Q: What does DFT (r2SCAN) give for CoNd2BaS5 [I4/mcm] (calculated at 300 K)?
A: The Λ_median of heat-carrying phonons is 17 nm, the median phonon group velocity (heat-carrying modes) is 2.4 km/s and the median phonon lifetime (heat-carrying modes) is 7.1 ps.

Q: What does DFT (r2SCAN) give for SrMg2P2O8 [P-3] (calculated at 300 K)?
A: The cutoff frequency for 50% of the phonon heat transport is 62 cm⁻¹ and the cutoff frequency for 90% of the phonon heat transport is 241 cm⁻¹.

Task: estimate the r2SCAN + spin-orbit coupling result for n-type carriers in InCuY2S4 [Cmcm] (remark: The undoped crystal's own electrons and holes change the coefficient by 10 μV/K or more up to 10¹⁸ per cm³ at 900 K, and the second set's often at heavier doping and lower temperature too. Those values hang on the gap, and on giving electrons and holes the same relaxation time. r2SCAN usually makes a gap too narrow. HSE06 gives these bands a gap of 1.35 eV).
Answer: absolute Seebeck coefficient S(T = 600 K) at doping level N = 1e+18 cm⁻³ -596 uV/K, absolute Seebeck coefficient S(T = 600 K) at doping level N = 1e+19 cm⁻³ -399 uV/K, absolute Seebeck coefficient S(T = 600 K) at doping level N = 1e+20 cm⁻³ -210 uV/K and absolute Seebeck coefficient S(T = 600 K) at doping level N = 1e+21 cm⁻³ -54 uV/K

Q: What does DFT (r2SCAN) give for LaIr2B2C [I4/mmm] (remark: without LO-TO splitting)?
A: The highest phonon wavenumber at q = 0 (without LO–TO splitting) is 1178 cm⁻¹.

Task: estimate the DFT (r2SCAN) result for β-Ga2O3 [C2/m] (calculated at 600 K).
Answer: lattice heat conductivity 8.0 W/mK, lattice thermal conductivity without isotope scattering 8.1 W/mK, κph with boundary scattering for 100 nm grains 5.7 W/mK, phononic thermal diffusivity 2.2 mm²/s, volumetric heat capacity at constant volume 3.61 MJ/(m³ K) and specific-heat-weighted anharmonic phonon linewidth in percent of frequency 3.0

Q: What does r2SCAN + spin-orbit coupling give for n-type carriers in AlGaZnTe2Se2 [P1]?
A: The absolute Seebeck coefficient S(T = 900 K) at doping level N = 1e+18 cm⁻³ is -613 uV/K, the absolute Seebeck coefficient S(T = 900 K) at doping level N = 1e+19 cm⁻³ is -417 uV/K, the absolute Seebeck coefficient S(T = 900 K) at doping level N = 1e+20 cm⁻³ is -239 uV/K and the absolute Seebeck coefficient S(T = 900 K) at doping level N = 1e+21 cm⁻³ is -108 uV/K.

Task: estimate the r2SCAN + spin-orbit coupling result for valence-band holes in TiTe2O6 [P2_1/c].
Answer: maximum S²σ/τ at 300 K 18 ×10¹⁰ W/(m K² s), maximum S²σ/τ at 600 K 32 ×10¹⁰ W/(m K² s) and maximum S²σ/τ at 900 K 35 ×10¹⁰ W/(m K² s)

Q: What does DFT (r2SCAN) give for MnSr3N3 [Cmcm]?
A: The mean Sr on-site force constant is 104 N/m, the mean Mn on-site force constant is 417 N/m and the mean N on-site force constant is 164 N/m.

Q: What does DFT (r2SCAN) give for Al11ZnLaO19 [P6_3mc] (calculated at 600 K)?
A: The cutoff frequency for 50% of the phonon heat transport is 121 cm⁻¹ and the cutoff frequency for 90% of the phonon heat transport is 345 cm⁻¹.

Q: What does DFT (r2SCAN) give for Sr3ScB3O9 [R-3]?
A: The rms displacement of Sr along c at 298 K is 0.083 Å, the r.m.s. amplitude of thermal vibration of Sr transverse to the c-axis at T = 298 K is 0.084 Å, the rms displacement of Sc along c at 298 K is 0.066 Å, the r.m.s. amplitude of thermal vibration of Sc transverse to the c-axis at T = 298 K is 0.071 Å, the rms displacement of B along c at 298 K is 0.075 Å and the r.m.s. amplitude of thermal vibration of B transverse to the c-axis at T = 298 K is 0.077 Å.

Task: estimate the DFT (r2SCAN) result for LuBiO3 [Pnma].
Answer: electron Fröhlich parameter αe 2.17, electron polaron binding energy 127 meV, polaron effective mass m*p (electron) 1.1 m₀, Fröhlich α (holes) 3.24, binding energy of the hole polaron 192 meV and hole polaron effective mass 3.4 m₀

Task: estimate the DFT (r2SCAN) result for α-ZnP2O6 [C2/c].
Answer: a-axis CTE at 300 K 9.9 10⁻⁶/K, b-axis CTE at 300 K 17.3 10⁻⁶/K and c-axis CTE at 300 K -0.8 10⁻⁶/K
Measurements on ZnP2O6 (amorphous) find a linear thermal expansion coefficient of 6.8 10⁻⁶/K (298 K) and a linear thermal expansion coefficient of 5.8 10⁻⁶/K.

Task: estimate the r2SCAN+U result for Ni3CdCs4F12 [R-3m].
Answer: rms displacement of F along c at 298 K 0.116 Å and r.m.s. amplitude of thermal vibration of F transverse to the c-axis at T = 298 K 0.119 Å

Task: estimate the HSE06 + spin-orbit coupling result for holes in Cd2V2O7 [C2/m].
Answer: absolute Seebeck coefficient S(T = 600 K) at doping level N = 1e+18 cm⁻³ 744 uV/K, absolute Seebeck coefficient S(T = 600 K) at doping level N = 1e+19 cm⁻³ 546 uV/K, absolute Seebeck coefficient S(T = 600 K) at doping level N = 1e+20 cm⁻³ 350 uV/K and absolute Seebeck coefficient S(T = 600 K) at doping level N = 1e+21 cm⁻³ 172 uV/K

Q: What does DFT (r2SCAN) give for SiO2 [P2_1/c]?
A: The ion-clamped dielectric constant is 2.21, the ionic permittivity is 1.75, the refractive index is 1.49, the birefringence magnitude is 0.004, the normal-incidence reflectance below the band gap is 0.038 and the electronic polarizability is 2.93 Å³ per formula unit.
In experiments on SiO2 (amorphous), the electronic permittivity is 2.13. In experiments on SiO2 (quartz (amethyst), P3121), the size of the birefringence is 0.009 (single crystal). In experiments on SiO2 (quartz, P3121), the refractive index is 1.553 (at 589.3 nm, 293 K).

Task: estimate the r2SCAN + spin-orbit coupling result for n-type carriers in Ho2O2CN2 [P-3m1].
Answer: absolute Seebeck coefficient S(T = 900 K) at doping level N = 1e+18 cm⁻³ -624 uV/K, absolute Seebeck coefficient S(T = 900 K) at doping level N = 1e+19 cm⁻³ -427 uV/K, absolute Seebeck coefficient S(T = 900 K) at doping level N = 1e+20 cm⁻³ -241 uV/K and absolute Seebeck coefficient S(T = 900 K) at doping level N = 1e+21 cm⁻³ -115 uV/K

Q: What does hybrid DFT (HSE06) give for IrInCa2O6 [P2_1/c]?
A: The ion-clamped dielectric constant is 5.14, the refractive index is 2.27, the birefringence magnitude is 0.101, the normal-incidence reflectance below the band gap is 0.151 and the electronic polarizability is 16.9 Å³ per formula unit.

Task: estimate the r2SCAN+rVV10 and r2SCAN result for AlGaSrTe4 [P4/nbm].
Answer: electron Fröhlich parameter αe 0.619, electron polaron binding energy 14 meV, polaron effective mass m*p (electron) 0.29 m₀ and average ħω_LO 22 meV

Q: What does DFT (r2SCAN) give for PbCl2-type ThS2 (calculated at 300 K)?
A: The force from third-order IFCs as % of that from second-order IFCs at classical thermal displacements is 15, the % of heat-carrying phonon scattering from 4ph processes is 11 and the percentage contribution of tunneling to thermal conductivity is 7.

Task: estimate the r2SCAN+rVV10 result for Cs2ZrSe3 [Cmcm].
Answer: formation energy relative to the convex hull 0.0 meV atom⁻¹, cohesion energy 4.25 eV atom⁻¹ and ρ 4.47 g/cm³

Task: estimate the r2SCAN + spin-orbit coupling result for valence-band holes in Sr6Si2NF [Fm-3m] (remark: The undoped crystal's own electrons and holes change the coefficient by 10 μV/K or more up to 10¹⁹ per cm³ at 600 K and up to 10¹⁹ at 900 K, and the second set's often at heavier doping and lower temperature too. Those values hang on the gap, and on giving electrons and holes the same relaxation time. r2SCAN usually makes a gap too narrow. HSE06 gives these bands a gap of 0.38 eV).
Answer: absolute Seebeck coefficient S(T = 900 K) at doping level N = 1e+18 cm⁻³ 70 uV/K, absolute Seebeck coefficient S(T = 900 K) at doping level N = 1e+19 cm⁻³ 158 uV/K, absolute Seebeck coefficient S(T = 900 K) at doping level N = 1e+20 cm⁻³ 159 uV/K and absolute Seebeck coefficient S(T = 900 K) at doping level N = 1e+21 cm⁻³ 62 uV/K

Q: What does HSE06 + spin-orbit coupling give for valence-band holes in PtSr8Si2O14 [C2] (remark: The holes are so heavy that they may hop rather than move in bands, which the calculation assumes)?
A: The absolute Seebeck coefficient S(T = 600 K) at doping level N = 1e+18 cm⁻³ is 741 uV/K, the absolute Seebeck coefficient S(T = 600 K) at doping level N = 1e+19 cm⁻³ is 542 uV/K, the absolute Seebeck coefficient S(T = 600 K) at doping level N = 1e+20 cm⁻³ is 342 uV/K and the absolute Seebeck coefficient S(T = 600 K) at doping level N = 1e+21 cm⁻³ is 129 uV/K.

Task: estimate the hybrid DFT (HSE06) result for orthorhombic CsCaI3 [Pnma].
Answer: ion-clamped dielectric constant 3.28, refractive index 1.81, birefringence magnitude 0.006, normal-incidence reflectance below the band gap 0.083 and electronic polarizability 22.9 Å³ per formula unit

Q: What does DFT (r2SCAN) give for Sr2CaB2O6 [C2/m]?
A: The average phonon frequency of the Sr atoms is 129 cm⁻¹, the average phonon frequency of the Ca atoms is 258 cm⁻¹, the average phonon frequency of the B atoms is 894 cm⁻¹ and the average phonon frequency of the O atoms is 455 cm⁻¹.